Simulation summary

otherwise H-covered Si(001)-2×1, band of the rock of GeH3 bonded to Ge (mixed with the rock of GeH3 bonded to Si; 2 modes per cell) at the reacting site after the step Ge2H6(g) → GeH3* + GeH3* (at the two atoms of one dimer (bare Si and bare Ge)), 2.4 nm² cell by PBEsol (remark: not checked against measurements; the product may have lower forms; rough, from few k-points) → in-plane infrared intensity I$_{x}$ + I$_{y}$ per cell 11 km/mol
Al(C$_{2}$H$_{5}$)Cl$_{2}$ adsorbed on Al/Cu-terminated θ-CuAl$_{2}$ (101) slab by optB88-vdW//rev-vdW-DF2 (remark: the same calculation in rev-vdW-DF2 missed its lab check) → adsorption energy, with more negative values meaning stronger binding -1.54 eV, formation energy relative to Al(s), CH$_{4}$(g), HCl(g) and H$_{2}$(g) -2.55 eV
amorphous In-Ga oxide (In:Ga = 1:1), Ga atom (bonded to 5 O; 3.70 Å from the defect) at an O vacancy holding two H (charge 0; as two H on metals; the missing O was bonded to 3 Ga; nearest metals Ga at 1.6 Å, Ga at 2.1 Å, Ga at 2.4 Å, In at 3.3 Å and Ga at 3.4 Å) by HSE06 on r2SCAN geometries (remark: such values missed their lab check; a learned potential made the glass; includes a lasting rearrangement of the glass) → quadrupole interaction constant C_Q of the ⁷¹Ga nucleus -27.7 MHz
α-cristobalite SiO$_{2}$(101) surface with 4.9 single silanol groups per nm², band of the O-H stretch of weakly hydrogen-bonded OH bonded to Hf and Si (one mode per cell) at the reacting site after the step O-HfCl3* + H → O-HfCl2* + HCl (earlier: HfCl4 binds at O-H and loses Cl as HCl), cell area 1.6 nm² by r2SCAN+rVV10 (remark: such values missed their lab check in r2SCAN+rVV10; the product may have lower forms) → wave number (harmonic) 3593 1/cm, harmonic wavenumber after deuteration (H → D) 2618 1/cm
monoclinic O$_{2}$Zr (P2$_{1}$/c, monoclinic), $\mathrm{O_{i}}$-$\mathrm{Hf_{Zr}}$ complex, net charge +2 e by r2SCAN → Bader charge on a single O atom at 2.9 Å from the defect centre -0.68 e, Bader charge on a single Zr atom at 3.1 Å from the defect centre 2.63 e, average Bader charge of 2 O atoms 3.1 Å from the defect center -1.35 e, Bader charge on a single Zr atom at 3.2 Å from the defect centre 2.66 e, Bader charge on a single O atom at 3.3 Å from the defect centre -1.34 e, Bader charge on a single O atom at 3.4 Å from the defect centre -1.27 e
ferroelectric o-phase (Pca21) ZrO$_{2}$ (001) layer between two grounded W (110) contacts, 8 cation planes thick, bcc W strained to fit the film, abrupt single-domain model, polarization counted from cubic fluorite, with 1/2 O removed and 1/2 F added for each outermost cation at its top interface, polarized away from the top interface by LDA on r2SCAN+rVV10 geometries (remark: not checked against measurements; includes any change in the interface's reconstruction) → energy change from the stoichiometric interface (relative to O2 and F2 at 0 K, uncorrected) 0.55 eV per O replaced
Si$_{2}$Ta (P6$_{2}$22, hexagonal), Zr diffusion via vacancies, occupying the Ta lattice site, associated with a missing Ta atom by PBEsol on r2SCAN geometries (remark: not checked against measurements) → solute–vacancy binding enthalpy at 0 K (positive when the pair is bound) 0.11 eV
hydroxylated hexagonal La2O3(0001), with 10.0 OH per nm², C atom (in C6H17N2OZr; bonded to 2 H, N and C; one of 2 alike) of the adsorbed product of the step O-Zr(NEtMe)3* + H2O → O-Zr(NEtMe)2(OH)* + HNEtMe (earlier: Zr(NEtMe)4 binds at O-H and loses NEtMe as HNEtMe), coverage 0.83 per nm² by r2SCAN ΔSCF on r2SCAN+rVV10 geometries (remark: not checked against measurements; one of several forms of this termination; the surface is metastable, as it has a lower form; the product may have lower forms) → initial-state part of the C 1s shift (relative to C bonded to 2 H, N and C in gaseous Zr(NEtMe)4) -0.44 eV